According to PBE0-D3(BJ)//ωB97X-D3(BJ), the reactant complex of the gas-phase ligand exchange GaF3 + Si(CH3)3(N(CH3)2) → Ga(N(CH3)2)F2 + SiF(CH3)3 (2S+1 = 1) (remark: not checked against measurements) has a H(298 K) − ΣH(free reactants, 298 K) of -176.0 kJ mol⁻¹. According to PBEsol on HSE06 geometries, the (Si(Ga)–Li(Ga)) defect complex in α-GaN (charge +1, spin 1, about C1 symmetry, nucleus: Ga with 4 N at 1.93 to 1.95 Å, 1.95 Å from the atom with the most spin) (remark: the isotropic part lacks core polarization) has an A_iso(⁶⁹Ga) of -35.7 MHz and an axial hyperfine coupling constant b of ⁶⁹Ga (with A∥ = a + 2b) of -1.00 MHz. At the r²SCAN + harmonic transition-state theory level, a Ge dangling bond back-bonded to three Ge atoms near the HfO2/Ge(001) interface (0.7 Å into the Ge from interface 2, the lower (001) face of Ge against HfO2, total charge 0, reaction: Ge-H + H2O → Ge-OH + H2) (remark: one path at one site in one model; may include a change elsewhere in the stack; only H's modes are counted; no tunnelling; not checked against measurements) shows a ratio of forward rate constants for H and D, kf(H)/kf(D), at 125 °C of 4.2, a ratio of forward rate constants for H and D, kf(H)/kf(D), at 400 °C of 2.5, a reverse H/D kinetic isotope effect at 125 °C of 2.0 and a reverse H/D kinetic isotope effect at 400 °C of 1.9. At the r²SCAN+rVV10 level, a Mo atom (in C10H26MoN3O; bonded to 3 N and O, and to O of the surface) of the adsorbed product of the step O-Mo(NtBu)2(NMe2)* + H2O → O-Mo(NtBu)(NHtBu)(NMe2)(OH)* (earlier: Mo(NtBu)2(NMe2)2 binds at O-H and loses NMe2 as HNMe2) on α-cristobalite SiO2(101) with 4.9 Q³ silanols/nm² (surface coverage 0.61 nm⁻²) (remark: the product may have lower forms) shows a d_min(Mo–N) of 1.73 angstrom, a longest Mo–N bond length of 1.93 angstrom, a bond distance R(Mo–O) of 2.13 angstrom, a Mo–O bond length to the surface of 1.96 angstrom and a vertical position with respect to the top non-H surface atom prior to adsorption of 1.6 angstrom.